When a freestanding (110) thin film (t = 1.09 nm) of cubic Ir (Fm-3m, #225) (8 layers of atoms, upper face decorated with ordered oxygen adatoms (9.5 nm⁻²), J ∥ [001], T = 300 K) is calculated with PBEsol on rescaled r2SCAN geometries (remark: not checked against measurements), the ballistic conductance per unit width for a Fermi level shift of -0.2 eV is 12.6 G₀/nm, the ballistic conductance per unit width for a Fermi level shift of -0.1 eV is 15.3 G₀/nm, the ballistic conductance per unit width for a Fermi level shift of +0.1 eV is 14.0 G₀/nm and the ballistic conductance per unit width for a Fermi level shift of +0.2 eV is 13.6 G₀/nm.
When a freestanding (111) thin film (t = 1.23 nm) of cubic CoSi2 (Fm-3m, #225) (12 atomic planes, Si termination top and bottom, bulk-truncated d12(Si–Co) = 0.77 Å, 300 K, I ∥ [1-21]) is calculated with r²SCAN (remark: not checked against measurements), the ballistic conductance per unit width for a Fermi level shift of -0.2 eV is 13.4 G₀/nm, the ballistic conductance per unit width for a Fermi level shift of -0.1 eV is 13.4 G₀/nm, the ballistic conductance per unit width for a Fermi level shift of +0.1 eV is 12.1 G₀/nm and the ballistic conductance per unit width for a Fermi level shift of +0.2 eV is 10.6 G₀/nm.
When a freestanding (111) thin film (t = 3.1 nm) of cubic Cu (Fm-3m, #225) (15 monolayers, 300 K, transport along [10-1]) is calculated with r²SCAN (remark: not checked against measurements), the ballistic conductance per unit width for a Fermi level shift of -0.2 eV is 45.8 G₀/nm, the ballistic conductance per unit width for a Fermi level shift of -0.1 eV is 46.1 G₀/nm, the ballistic conductance per unit width for a Fermi level shift of +0.1 eV is 46.8 G₀/nm and the ballistic conductance per unit width for a Fermi level shift of +0.2 eV is 46.9 G₀/nm.
When a freestanding (100) thin film (t = 0.72 nm) of cubic NiAl (Pm-3m, #221) (5 atomic layers thick, Al-terminated top and bottom, top side covered with 6.1 ordered H adatoms per nm², current in the [011] direction at 300 K) is calculated with RPBE on rescaled r2SCAN geometries (remark: not checked against measurements), the width-normalized ballistic conductance is 8.06 G₀/nm, the G_ballistic/A is 0.857 ×10¹⁵ S/m², the conductance per unit cross section relative to bulk in the ballistic limit is 0.859 and the conductivity normalised by its bulk value at the same constant τ is 0.870.
We ran PBEsol on rescaled r2SCAN geometries on a freestanding (111) thin film (t = 1.82 nm) of cubic Mo (Im-3m, #229) (20 monolayers, 300 K, transport along [10-1]) (remark: not checked against measurements) and found that its ballistic conductance per unit width for a Fermi level shift of -0.2 eV is 12.3 G₀/nm, its ballistic conductance per unit width for a Fermi level shift of -0.1 eV is 10.3 G₀/nm, its ballistic conductance per unit width for a Fermi level shift of +0.1 eV is 10.1 G₀/nm and its ballistic conductance per unit width for a Fermi level shift of +0.2 eV is 11.8 G₀/nm.
When a freestanding (111) thin film (t = 1.15 nm) of cubic Al (Fm-3m, #225) (5 monolayers, 300 K, transport along [10-1]) is calculated with RPBE on rescaled r2SCAN geometries (remark: not checked against measurements), the width-normalized ballistic conductance is 20.3 G₀/nm, the G_ballistic/A is 1.34 ×10¹⁵ S/m², the conductance per unit cross section relative to bulk in the ballistic limit is 0.929 and the conductivity normalised by its bulk value at the same constant τ is 0.777.
When a freestanding (110) thin film (t = 2.95 nm) of cubic RuAl (Pm-3m, #221) (14 layers of atoms, upper face decorated with ordered oxygen adatoms (7.9 nm⁻²), J ∥ [1-10], T = 300 K) is calculated with PBEsol on rescaled r2SCAN geometries (remark: not checked against measurements; functionals differ widely on its moments), the width-normalized ballistic conductance is 31.6 G₀/nm, the G_ballistic/A is 0.832 ×10¹⁵ S/m², the conductance per unit cross section relative to bulk in the ballistic limit is 0.607, the conductivity normalised by its bulk value at the same constant τ is 0.469 and the ballistic conductance normalised by that of the bare film for the same transport direction is 0.895.
When a freestanding (111) thin film (t = 1.89 nm) of cubic Al3Sc (Pm-3m, #221) (8 layers of atoms, upper face decorated with ordered nitrogen adatoms (3.5 nm⁻²), J ∥ [1-21], T = 300 K) is calculated with r²SCAN (remark: not checked against measurements), the ballistic conductance per unit width for a Fermi level shift of -0.2 eV is 9.61 G₀/nm, the ballistic conductance per unit width for a Fermi level shift of -0.1 eV is 8.68 G₀/nm, the ballistic conductance per unit width for a Fermi level shift of +0.1 eV is 7.43 G₀/nm and the ballistic conductance per unit width for a Fermi level shift of +0.2 eV is 7.61 G₀/nm.
We ran PBEsol on rescaled r2SCAN geometries on a freestanding (111) thin film (t = 1.76 nm) of cubic Rh (Fm-3m, #225) (8 layers of atoms, upper face decorated with ordered hydrogen adatoms (8 nm⁻²), J ∥ [10-1], T = 300 K) (remark: not checked against measurements; functionals differ widely on its moments) and found that its width-normalized ballistic conductance is 38.1 G₀/nm, its G_ballistic/A is 1.69 ×10¹⁵ S/m², its conductance per unit cross section relative to bulk in the ballistic limit is 0.726 and its conductivity normalised by its bulk value at the same constant τ is 0.531.